KUTiO5 (space group C2/c) by r²SCAN+U → average K Bader charge 0.86 e, average U Bader charge 2.90 e, average Ti Bader charge 2.29 e, average O Bader charge -1.21 e
CsSbS6 (space group P21/c) by r²SCAN+rVV10 → average Cs Bader charge 0.84 e, average Sb Bader charge 1.22 e, average S Bader charge -0.34 e
Na2NpTaN4 (space group P2/m) by r2SCAN → average Na Bader charge 0.85 e, average Np Bader charge 2.20 e, average Ta Bader charge 2.56 e, average N Bader charge -1.61 e
Sm2Co17H3 (space group R-3m) by r2SCAN → average Sm Bader charge 1.56 e, average Co Bader charge -0.11 e, average H Bader charge -0.41 e
SrInGe (space group P63/mmc) by r2SCAN → average Sr Bader charge 1.36 e, average In Bader charge -0.26 e, average Ge Bader charge -1.11 e
YPd4Au3O12 (space group Im-3) by r2SCAN → average Y Bader charge 2.31 e, average Pd Bader charge 1.30 e, average Au Bader charge 1.17 e, average O Bader charge -0.92 e
ZnNi2Se3 (space group P-3m1) by r2SCAN → average Zn Bader charge 0.54 e, average Ni Bader charge 0.33 e, average Se Bader charge -0.40 e
Sc6Co5Pd (space group Cmmm) by r2SCAN → average Sc Bader charge 1.45 e, average Co Bader charge -1.40 e, average Pd Bader charge -1.75 e
NbNi2Te3 (space group P21/m) by r²SCAN+rVV10 → average Ni Bader charge -0.14 e, average Nb Bader charge 1.27 e, average Te Bader charge -0.33 e
Cs4Bi2O5 (space group Cm) by r²SCAN+rVV10 → average Cs Bader charge 0.82 e, average Bi Bader charge 1.53 e, average O Bader charge -1.27 e
LaRh4In (space group F-43m) by r2SCAN → average La Bader charge 1.44 e, average Rh Bader charge -0.49 e, average In Bader charge 0.52 e
CrO(PO4) (space group Cc) by r²SCAN+U → average Cr Bader charge 2.23 e, average P Bader charge 3.90 e, average O Bader charge -1.22 e
Sb4Se3S3 (space group Pmc21) by r²SCAN+rVV10 → average Sb Bader charge 1.14 e, average Se Bader charge -0.68 e, average S Bader charge -0.84 e
HoNi2P2 (space group I4/mmm) by r2SCAN → average Ho Bader charge 1.66 e, average Ni Bader charge -0.05 e, average P Bader charge -0.78 e
MnNi7Bi2As2 (space group I4/mmm) by r2SCAN → average Mn Bader charge 0.70 e, average Ni Bader charge -0.13 e, average Bi Bader charge 0.26 e, average As Bader charge -0.16 e
Zr2TiNi4As4 (space group Pm) by r2SCAN → average Zr Bader charge 1.64 e, average Ti Bader charge 1.40 e, average Ni Bader charge -0.19 e, average As Bader charge -0.98 e
Ba6RhAu2 (space group P21/c) by r2SCAN → average Ba Bader charge 0.86 e, average Rh Bader charge -1.86 e, average Au Bader charge -1.64 e
Ti2Fe2CoIrAl2 (space group P-4m2) by r2SCAN → average Ti Bader charge 1.43 e, average Fe Bader charge -1.02 e, average Co Bader charge -1.76 e, average Ir Bader charge -2.89 e, average Al Bader charge 1.91 e
AgSb5 (space group Cmmm) by r²SCAN+rVV10 → average Ag Bader charge -0.02 e, average Sb Bader charge 0.00 e
La5GeS4 (space group I4/m) by r²SCAN+rVV10 → average La Bader charge 1.59 e, average Ge Bader charge -1.88 e, average S Bader charge -1.52 e
Rb2OsO3 (space group P63/m) by r²SCAN+rVV10 → average Rb Bader charge 0.86 e, average Os Bader charge 1.46 e, average O Bader charge -1.06 e
Tl2GeTe3 (space group Pnma) by r²SCAN+rVV10 → average Tl Bader charge 0.45 e, average Ge Bader charge 0.41 e, average Te Bader charge -0.43 e
PdHfF6 (space group R-3) by r2SCAN → average Pd Bader charge 1.42 e, average Hf Bader charge 2.93 e, average F Bader charge -0.72 e
BiHgF5 (space group C2/c) by r2SCAN → average Bi Bader charge 2.26 e, average Hg Bader charge 1.37 e, average F Bader charge -0.73 e